Simulation summary

Q: What does PBE+D3(BJ) give for ZrHfI4Cl4 in No. 3 (remark: doubtful)?
A: The reciprocal of the direction-averaged inverse hole effective mass is 1.137 m0.

Task: estimate the LDA result for beta-mercurous molybdate (+1.6% uniaxial strain along [001]).
Answer: reciprocal of the direction-averaged inverse hole effective mass 0.780 m0

Q: What does PBEsol give for α-gallia in No. 167 (+2.4% uniaxial strain along [11-20], other dimensions held) (remark: doubtful)?
A: The reciprocal of the direction-averaged inverse hole effective mass is 1.369 m0.

Q: What does rSCAN give for Ge3SO6 in No. 63 (at 2 GPa) (remark: doubtful)?
A: The reciprocal of the direction-averaged inverse hole effective mass is 2.384 m0.

Q: What does PBEsol give for Ti2ZrHfS8 in No. 6 (-3.6% biaxial strain in the (001) plane) (remark: doubtful: the gap is so narrow that the bands may be inverted)?
A: The reciprocal of the direction-averaged inverse hole effective mass is 0.332 m0.

Task: estimate the PBE+D3(BJ) result for Ga2TeSe in No. 156 (remark: doubtful: the gap is so narrow that the bands may be inverted).
Answer: reciprocal of the direction-averaged inverse hole effective mass 0.092 m0

Q: What does PBEsol give for Sn2CdMgO6 in No. 146?
A: The reciprocal of the direction-averaged inverse hole effective mass is 2.162 m0.

Q: What does PBEsol give for Cd2Mg2SSeTe2 in No. 25 (+1% biaxial strain in the (001) plane)?
A: The reciprocal of the direction-averaged inverse hole effective mass is 0.295 m0.

Task: estimate the r2SCAN result for Cd7S5Se2 in No. 160.
Answer: reciprocal of the direction-averaged inverse hole effective mass 0.405 m0

Q: What does RPBE give for Pb2ScSbO6 in Amm2?
A: The reciprocal of the direction-averaged inverse hole effective mass is 1.601 m0.

Q: What does mBJ give for YSc2InN4 in P4mm?
A: The reciprocal of the direction-averaged inverse hole effective mass is 0.477 m0.

Q: What does PBEsol give for Ti2HfBa3O9 in No. 123 (at 15 GPa) (remark: doubtful)?
A: The reciprocal of the direction-averaged inverse hole effective mass is 1.121 m0.

Task: estimate the PBE+D3(BJ) result for MoWS3Se in No. 156.
Answer: reciprocal of the direction-averaged inverse hole effective mass 0.730 m0

Q: What does PBEsol give for cubic antiperovskite Ca3NBi?
A: The reciprocal of the direction-averaged inverse hole effective mass is 0.103 m0, the Hill shear modulus is 50.89 GPa, the Hill-averaged Young's modulus is 118.6 GPa, the C11 is 126.0 GPa and the C12 is 25.52 GPa.

Task: estimate the PBEsol result for 3C-silicon carbide in No. 216.
Answer: reciprocal of the direction-averaged inverse hole effective mass 0.487 m0
Experiment gives it a hole mass of 0.45 m_e (3C).

Task: estimate the r2SCAN result for InSn2NbO6 in P4/mmm (remark: doubtful).
Answer: reciprocal of the direction-averaged inverse hole effective mass 0.672 m0